DFT results

| Compound | System | Method | Remark | Distance between the bismuth solute and its closest molybdenum neighbor [Å] | Atoms-in-molecules (AIM) charge of the Bi solute atom [e] | Bismuth solute atomic volume from Voronoi analysis [Å^3] |
|---|---|---|---|---|---|---|
| Bi at the coincidence interface of Mo(110) with TiN(001) | most stable site, one solute atom per 0.84 nm², matched at 12:10 surface cells, rotated by 26.2°, TiN strained by -1.9% and -4.1% | r²SCAN | an idealized interface, with no sites tried inside the TiN | 2.78 | -0.25 | 19.3 |